| Crystal | Symmetry | System | Method | Remark | Result |
|---|---|---|---|---|---|
| Ba₅SSe₄ | Immm | - | r²SCAN | - | calculated lowest direct bandgap 2.469 eV |
| HgZn2Te3 | P3m1 | - | r²SCAN | - | direction-averaged hole mass m_h (harmonic mean) 0.156 mₑ |
| MgTlAsCl₆ | P312 | - | LDA | - | ΔE_f -1.4 eV atom⁻¹ |
| chalcopyrite AgAlSe₂ | I4̄2d | - | B1WC | - | wavenumber of the lowest-lying optical phonon at the Brillouin zone centre (negative if imaginary) 28.57 cm⁻¹ |
| HfN | P6₃/mmc | - | LDA | - | DOS within ~0.2 eV of E_F 0.253 states/eV per atom; ⟨v_F⟩ 5.371 10⁵ m/s |
| InAl₄PAs₄ | R3m | +1% biaxial strain in the (0001) plane | r²SCAN | without LO-TO splitting | highest optical phonon frequency at Γ 435 cm⁻¹ |
| LaScGa₂ | P4/mmm | -1% uniaxial strain along [001] | optB88-vdW | - | DOS within ~0.2 eV of E_F 0.629 states/eV per atom; ⟨v_F⟩ 3.654 10⁵ m/s; energy relative to the unstrained structure 0.662 meV/atom; axial stress under uniaxial loading (tensile positive) -0.804 GPa |
| Ca₂Au₂AsBi | P3m1 | - | PET-MAD-S 1.6 (machine-learned potential) | - | wavenumber of the lowest-lying optical phonon at the Brillouin zone centre (negative if imaginary) 46.05 cm⁻¹ |
| B₃P₂Sb | P4̄m2 | - | r²SCAN | without LO-TO splitting | highest optical phonon frequency at Γ 760 cm⁻¹ |
| LaAgSi | I4₁md | - | PBEsol | - | C33 152.3 GPa; C44 34.97 GPa; polycrystalline Poisson's ratio ν (Hill average) 0.336; speed of sound (longitudinal, polycrystalline) 4.385 km s⁻¹; polycrystalline transverse sound velocity 2.178 km s⁻¹; θ_D from elastic constants 256.0 K |
| Ca₂AuZn₂ | Immm | - | HSE06 | - | atomic volume 23 Å3/atom |
| PbCd2Te3 | Cc | - | HISS+SOC | - | atomic volume 38 Å3/atom |
| Ba₄SbICl₄ | Cm | - | PBEsol | - | wavenumber of the lowest-lying optical phonon at the Brillouin zone centre (negative if imaginary) 38.36 cm⁻¹; average electronic part of the relative permittivity 4.368; polarization-averaged long-wavelength refractive index 2.090 |
| Al5N4Sb | R3m | - | PBEsol | - | atomic volume 13 Å3/atom |
| InGaB₂N₄ | I4̄2m | +0.8% uniaxial strain along [001] | r²SCAN | - | atomic volume 9 Å3/atom |
| CoNiCuAl₂ | P3m1 | +4.5% shear strain between [0001] and [1-100] | EAM (force field) | without LO-TO splitting | highest optical phonon frequency at Γ 334 cm⁻¹ |